Simulation summary

Rb4AuBr2Cl (P2/m) | DFT-LDA | formation energy -1.62 eV/atom
BaGd2PdO5 (P4/mbm) | DFT (PBEsol) | formation energy -2.75 eV/atom
CaPdO3 (Cmcm) | DFT-LDA | formation energy -1.86 eV/atom
HfSn7B4N4 (Cm) | MS0 (remark: doubtful: it includes the strain energy of another functional's geometry) | formation energy 0.24 eV/atom
LaAuO3 (P21/m) | SevenNet-l3i5 (machine-learned potential) | formation energy -1.88 eV/atom
Fe2Co5Si (Pbam) | HSE06 hybrid DFT (remark: doubtful: it includes the strain energy of another functional's geometry) | formation energy -0.29 eV/atom
Zn3Cd3S2SeTe3 (Cm) | r2SCAN meta-GGA | formation energy -0.67 eV/atom
CsRb3Au4 (R-3m) | DFT (PBEsol) | formation energy -0.12 eV/atom
SrRhPdP2 (I-4m2) | OFR2 (remark: doubtful: it includes the strain energy of another functional's geometry) | formation energy -0.84 eV/atom
BaZnGa (Pnma) | vdW-DF2 (remark: doubtful: it includes the strain energy of another functional's geometry) | formation energy -0.34 eV/atom
Rb2HgGeSe4 (I-42m) | r2SCAN meta-GGA | formation energy -0.84 eV/atom
AgMnZrS4 (Imma) | MACE-MPA-0 (machine-learned potential) (remark: not the ground state) | formation energy -0.87 eV/atom
AgGaSn2 (P4/mmm) | HSE06 hybrid DFT | formation energy 0.10 eV/atom
Ba4Sn2SiGe9 (Cm) | DFT (PBEsol) | formation energy -0.39 eV/atom
Cs2SiF2Br2Cl2 (Fmmm) | PET-MAD-S 1.6 (machine-learned potential) | formation energy -2.24 eV/atom
Cd3PbS4 (Pm-3m) | r²SCAN+rVV10 | formation energy -0.70 eV/atom
Sc6As2PSb2Bi (C2/m) | HSE06 hybrid DFT (remark: doubtful: it includes the strain energy of another functional's geometry) | formation energy -1.31 eV/atom
Cs2TaBr4I2 (I4/mmm) | TM | formation energy -1.44 eV/atom
Zn3CdSn4As6Sb2 (P1) | PBEsol+D3 (remark: doubtful: it includes the strain energy of another functional's geometry) | formation energy -0.03 eV/atom
Cu3AgAl4O8 (R-3m) | r²SCAN+D4 | formation energy -2.28 eV/atom
BiI2Br (P1) | DFT-LDA | formation energy -0.99 eV/atom
BaTaRhO6 (P312) | DFT (PBEsol) | formation energy -2.08 eV/atom
AgSi2Bi3 (Cc) | PET-OMAD-S (machine-learned potential) | formation energy 0.37 eV/atom
Li5Sc3 (Cmmm) | PET-OMAD-S (machine-learned potential) | formation energy 0.23 eV/atom